Computed values

With DFT (r2SCAN), we obtain for V3MnRu4 (R-3m) an E_form of -0.34 eV/atom.
With r2SCAN+rVV10, we obtain for K3Ac2PuS6 (C2/m) a principal EFG component Vzz at the Ac site of 16.0 ×10²¹ V/m² and an EFG asymmetry parameter η at the Ac site of 0.05.
With r2SCAN+rVV10, we obtain for Rb2SiTe3 (C2/m) an avg. Bader vol. (Rb) of 31.2 Å³, an avg. Bader vol. (Si) of 16.2 Å³ and an avg. Bader vol. (Te) of 54.2 Å³.
With DFT (r2SCAN), we obtain for MgIrZn4 (P6/mmm) a bare intraband plasma frequency ħω_p of 6.02 eV, a minimum principal-axis bare plasma energy ħω_p,min of 4.82 eV, an energy of the lowest plasmon mode of 14.68 eV, a plasmonic quality factor −ε1/ε2 at 633 nm of 0.58, a solar absorptance αs (opaque) of 36 % and a visible light transmittance of a 10 nm film of 32 %.
Calculations on K4Er(P3O9)2Cl·3H2O (P63/m) with DFT (r2SCAN) (remark: 4f levels left out) yield a linear pressure coefficient of Eg of -2.0 meV/GPa, a calculated V(dE_g/dV) of 0.05 eV, a calculated aV (lowest direct gap) of 0.04 eV and a bulk modulus of 23.4 GPa.
Calculations on Na3Tm2SbTe6 (C2/m) with hybrid DFT (HSE06) (remark: 4f levels left out) yield a calculated energy gap of 2.33 eV.
Calculations on Ba3Nb6Si4O26 (P-62m) with hybrid DFT (HSE06) yield a calculated direct band gap of 3.87 eV and a calculated band gap with SOC of 3.87 eV.
With DFT (r2SCAN), we obtain for β-LuAlB4 a hyperbolic bandwidth of 0.00 eV and a mean imaginary part of the interband dielectric function from 800 to 2500 nm of 27.
With DFT (r2SCAN), we obtain for Pd12Ga3Sb (P4/mmm) a mean imaginary part of the interband dielectric function from 800 to 2500 nm of 38.
With DFT (r2SCAN), we obtain for KTbO2 (R-3m) a principal EFG component Vzz at the K site of -3.84 ×10²¹ V/m², an EFG asymmetry parameter η at the K site of 0.00, a magnitude of e²qQ/h at the K site of 5.60 MHz, a highest nuclear quadrupole resonance frequency of potassium of 2.80 MHz, a principal EFG component Vzz at the O site of 0.38 ×10²¹ V/m² and an EFG asymmetry parameter η at the O site of 0.00.
With r2SCAN+rVV10, we obtain for BaHfSe3 (P-1) an average Bader charge of Ba of 1.53 e, an average Bader charge of Hf of 2.05 e and an average Bader charge of Se of -1.19 e.
Calculations on Sr2Cu4BiSb3 (P-4m2) with DFT (r2SCAN) yield a reflectivity (450 nm) of 50 %, a reflectivity (550 nm) of 42 %, a reflectivity (633 nm) of 34 % and a reflectivity (650 nm) of 31 %.